DFT results

Mo5Si3 [I4/mcm] (W5Si3-type structure, in shear on (110) along [1-11], other stresses relaxed) was studied in RPBE, where its true shear stress (at 1.4% shear strain) equals 1.73 GPa, its true shear stress (at 3.5% shear strain) equals 4.26 GPa, its true shear stress (at 7% shear strain) equals 8.22 GPa, its true shear stress (at 10.5% shear strain) equals 11.6 GPa, its true shear stress (at 14% shear strain) equals 14.1 GPa and its true shear stress (at 17.5% shear strain) equals 15.8 GPa.

Within PBEsol ΔSCF on HSE06 geometries, a Si atom (bonded to 3 Si at 2.32 to 2.36 Å; 2.1 Å from the defect's centre; 4.6 Å into the Si from the interface) at a Si vacancy (charge -2; 3.4 Å into the Si from the interface) in a stack of structural model 3 of SiO2 on (001)-oriented Si (remark: atoms' shifts narrowly missed their lab check; one small model of the interface; the frozen core made Si's shifts 12% too large in test molecules) is found to have a final-state (screening) part of the Si 2p shift (relative to the mean line inside the Si without the defect) of -0.17 eV.

Within ωB97M-V/SMD//B3LYP-D4 with no outer waters, [Ga(C4H13N3)(H2O)3]³⁺(aq) (octahedral, singlet, ligand bound by 3 amine N; ligand, in any protonation state: diethylenetriamine) is found to have a HOMO energy of -11.367 eV, a LUMO energy (may be a diffuse state) of 0.259 eV, a continuum solvation energy of -1799.1 kJ/mol and a dipole moment (about the center of mass) of 8.46 D.

Within r2SCAN, a pair made of a substitutional Mg impurity at the Al site and a substitutional Y impurity at the Al site (Mg_{Al}–Y_{Al}) in wurtzite aluminium nitride [P6_3mc] (most stable geometry for each charge state) (remark: not checked against measurements) is found to have a lowest principal value of the elastic dipole (positive if it expands the crystal) (charge 0) of 14.2 eV, a middle principal value of the elastic dipole (positive if it expands the crystal) (charge 0) of 25.3 eV and a highest principal value of the elastic dipole (positive if it expands the crystal) (charge 0) of 26.5 eV.

Within LDA, sphalerite-type AlN with Mg and Sn occupying 25% and 25% of the cation sublattice, respectively (zero stress, one Al24Mg12Sn12N48 special quasirandom structure (SQS)) (remark: not checked against measurements) is found to have a lattice constant a of 4.554 Å.

the gas-phase addition MoOCl4 + SiH3N(CH3)2 → Mo(N(CH3)2)(SiH3O)Cl4 was studied in r2SCAN-D4//ωB97X-D3(BJ) (remark: not checked against measurements), where its activation enthalpy at 298 K (from separated reactants, singlet path) equals 54.9 kJ/mol.

Ca on Hf's site next to W on Hf's site in monoclinic HfO2 [P21/c] (charge +1, spin 1/2, about C1 symmetry, nucleus: W with 7 O at 1.81 to 2.30 Å, part of the defect, 3.76 Å from the atom with the most spin) was studied in HSE06 (remark: transition-metal guests' couplings missed their lab check; this charge is never the stable one; the PAW potential made test molecules' isotropic parts too large; the isotropic part lacks core polarization; in a test radical the isotropic part was over 25% off the all-electron value), where its principal ¹⁸³W hyperfine value (smallest in size) equals -0.22 MHz, its principal ¹⁸³W hyperfine value (middle in size) equals -0.34 MHz and its principal ¹⁸³W hyperfine value (largest in size) equals -0.47 MHz.

Within r2SCAN, a Ga atom (bonded to 5 O; 3.11 Å from the defect) at an O vacancy (charge +2; the missing O was bonded to 1 In and 2 Ga; nearest metals Ga at 2.4 Å, Ga at 2.6 Å, In at 2.6 Å, In at 3.0 Å and Ga at 3.1 Å) in amorphous oxide of In and Ga in the atomic ratio 1:5 (remark: such values missed their lab check; a learned potential made the glass; includes a lasting rearrangement of the glass) is found to have a quadrupole coupling C_Q of ⁷¹Ga of -12.8 MHz and a field-gradient asymmetry η of 0.84.

O vacancy near the amorphous La2O3/amorphous HfO2 interface (site with 2 Hf and 2 La neighbors in amorphous HfO2, 0.5 Å away from interface 1) was studied in TASK (remark: one site in one model; a lower structure may be missing; the same calculation in HSE06 missed its lab check), where its transition level above valence band of amorphous La2O3 (+2/+1) equals 3.18 eV.

An N atom (bonded to 3 Si at 1.69 to 1.77 Å; 3.5 Å from the defect's centre; 0.7 Å into the amorphous Si3N4 from the interface) at an N vacancy (charge +1; 1.2 Å into the amorphous Si3N4 from the interface) in a stack of Si3N4/Si(111) stack was studied in HSE06 (remark: one small model of the interface; atoms move off their sites), where its intrinsic-atomic-orbital (IAO) charge of N (ground state) equals -1.08 e.

Within r2SCAN, Sn (elemental tin) [I4_1/amd] (A5 (β-Sn) structure, shear system (010)[001], other stress components free to relax) (remark: this method missed its lab check; so low a stress is rough, and there may be a later peak; the functionals may not fail in the same way) is found to have an ideal shear strength (first peak of the true stress) of 1.49 GPa and a ratio of the ideal strength to the shear modulus of 0.055.

Within r2SCAN, Ag migration by the vacancy mechanism in Ni2Al3 [P-3m1] (on Ni's site, paired with a vacancy of Ni) (remark: this method missed its lab check; the whole cell distorts, so it may depend on the cell's size; an upper bound) is found to have an activation energy of diffusion at a fixed vacancy concentration of 2.75 eV.

Within r2SCAN+rVV10 on r2SCAN geometries, the recoil ejection of In from the surface of bare InP(110) (kick 25° from the outward normal at a random open azimuth to the In atom, which has 3 In-P bonds to the surface and lies 0.64 Å below the highest atom, 1.47 nm² cell at 0 K) (remark: not checked against measurements) is found to have a frozen-atom removal energy (to take neutral In far away with every atom frozen) of 6.17 eV.

The reaction O-H* + P(NMe2)3 → O-P(NMe2)2* + HNMe2 (first ligand exchange) on hydroxylated α-Al2O3 (0001) with a bridging OH density of 15.3 nm⁻² (cell area 1.37 nm²) was studied in transition-state theory on rev-vdW-DF2//r2SCAN+rVV10 (remark: r2SCAN+rVV10 missed its lab check on barriers; a lower path may exist), where its log10 of the rate constant of crossing the barrier in s⁻¹ (from the adsorbed state, 100 °C) equals -15.8, its log10 of the rate constant of crossing the barrier in s⁻¹ (from the adsorbed state, 200 °C) equals -9.9, its log10 of the rate constant of crossing the barrier in s⁻¹ (from the adsorbed state, 300 °C) equals -6.0 and its log10 of the rate constant of crossing the barrier in s⁻¹ (from the adsorbed state, 400 °C) equals -3.3.

Within r2SCAN+rVV10 on r2SCAN geometries, one impact of a neutral 25 eV Ar atom on Si(100)(2×1)-H, one H per dimer atom, with Cl substituted for H at 6.8 nm⁻² (θ_i = 0°, b = 1.95 Å from Cl at +1.9 Å and 1.23 Å from Si at −2.5 Å relative to the top, T_slab = 0 K, at max force on the projectile) (remark: not checked against measurements; one trajectory, not a mean) is found to have a potential energy (relative to the slab at rest and the projectile far away) of 13.83 eV.

Within RPBE//rev-vdW-DF2, the reaction Ru(hfac)2(CO)2* → Ru(hfac)2(CO)* + CO* on Ru(0001) precovered with 23.9 B per nm² (1.59 nm² cell, hfac: hexafluoroacetylacetonate) (remark: the barrier may be too high, as the path starts above the reactants' lowest state; the search may have missed a lower arrangement of the layer) is found to have an energy of the transition state relative to the gas-phase reactant of 2.58 eV and an energy of the transition state less that on the clean surface, both relative to the gas of 2.03 eV.

A Ga atom (neighbours O at 1.82, 1.82 and 1.89 Å; H at 1.58 Å; nearest metal Ga at 3.12 Å; 1.58 Å from the defect) at an O vacancy holding two H (charge +2; as one H on metal and a hydroxyl; the missing O was bonded to 3 Ga; nearest metals Ga at 1.8 Å, Ga at 2.0 Å, Ga at 2.2 Å, Ga at 3.1 Å and Zn at 3.6 Å) in amorphous oxide of Ga and Zn in the atomic ratio 5:1 was studied in r2SCAN (remark: such values missed their lab check; a learned potential made the glass), where its quadrupole coupling C_Q of ⁷¹Ga equals 14.0 MHz and its field-gradient asymmetry η equals 0.34.

Within r2SCAN+rVV10 on rescaled rev-vdW-DF2 geometries, a single S-for-Si substitution in the surface plane of Ti5Si3(0001) with mixed Si/Ti termination (remark: the same calculation in rev-vdW-DF2 missed its lab check on pure metals; the slab may have a lower magnetic state) is found to have a substitution energy (S taken from gaseous H2S minus H2, Si returned to solid Si) of -2.23 eV.

Within r2SCAN, oxygen-vacancy–fluorine complex near the amorphous HfO2/amorphous SiO2 interface (model no. 2) (within non-crystalline HfO2, 1.0 Å from interface no. 1) (remark: one site in one model; a lower structure may be missing; not checked against measurements) is found to have a binding energy (positive if bound) relative to interstitial F 6.0 Å into the amorphous HfO2 (Fermi level at the VBM of amorphous HfO2) of 2.25 eV and a binding energy (positive if bound) relative to interstitial F 6.0 Å into the amorphous HfO2 (Fermi level at mid-gap of amorphous HfO2) of 2.25 eV.

A Ga atom (neighbours O at 1.83, 1.90, 1.91 and 1.94 Å; H at 1.74 Å; nearest metal In at 3.08 Å; 1.74 Å from the defect) at an O vacancy holding one H (charge +1; as H on metal; the missing O was bonded to 2 In and 2 Ga; nearest metals In at 2.1 Å, Ga at 2.2 Å, Ga at 2.4 Å, In at 2.5 Å and Zn at 2.9 Å) in In-Ga-Zn oxide (amorphous, 2:3:1 metal atomic ratio) was studied in r2SCAN (remark: such values missed their lab check; a learned potential made the glass), where its quadrupole coupling C_Q of ⁷¹Ga equals 22.8 MHz and its field-gradient asymmetry η equals 0.23.

Within r2SCAN, Nb on Ni's site in Ni2Si [Pnma] (the lowest of the inequivalent sites) is found to have a Bader charge of Nb of 1.09 e, a magnetic moment of Nb of 0 μB, a relaxation volume of 10.8 Å³, a shortest Nb-Si distance of 2.51 Å and a shortest Nb-Ni distance of 2.62 Å.

Within B3LYP-D4/C-PCM, the second transition state in the aqueous cleavage of the Si-C bond of Si(OH)3-C6H5 (a cluster model of a low-k film, as made or after a plasma) by acid hydrolysis with H3O⁺ (3 further explicit waters, etchant at 1 mol/L, direct path with no adduct; at this point: Si-O forms and Si-C breaks) is found to have a Si-C distance (bond to the leaving group) of 2.201 Å, a magnitude of the imaginary frequency of 124 cm-1, a Si-O distance (forming bond) of 2.610 Å and an angle between the forming bond and the bond to the leaving group of 174 degrees.

A Ru atom (in C14H17Ru; bonded to 7 C, and to 3 Ta of the surface) of reacted Ru(EtCp)2 (split into C14H17Ru (on Ta) and H (on Ta)) on bare Ta(110) slab (surface coverage 0.81 nm⁻²) was studied in r2SCAN ΔSCF on r2SCAN+rVV10 geometries (remark: not checked against measurements; other products may be lower; less sure for a transition metal in a compound), where its core-level Ru 3d5/2 binding-energy shift (relative to Ru bonded to 10 C in gaseous Ru(EtCp)2, after adding the adsorbate-free surface's work function) equals -0.94 eV, its initial-state part of the Ru 3d5/2 shift (relative to Ru bonded to 10 C in gaseous Ru(EtCp)2, after adding the adsorbate-free surface's work function) equals 1.93 eV and its final-state (screening) part of the Ru 3d5/2 shift (relative to Ru bonded to 10 C in gaseous Ru(EtCp)2, after adding the adsorbate-free surface's work function) equals -2.87 eV.

A substitutional Pt impurity at the Hf site (Pt_{Hf}) in HfZrO4 (hafnium zirconate) [Pc] (polar orthorhombic phase, Hf and Zr in alternate (001) planes, charge -1, spin 1/2, about C1 symmetry, nucleus: Zr with 7 O at 2.03 to 2.28 Å, 3.22 Å from the atom with the most spin) was studied in PBEsol on HSE06 geometries (remark: not checked against measurements), where its quadrupole coupling eQVzz/h of ⁹¹Zr equals -32.6 MHz.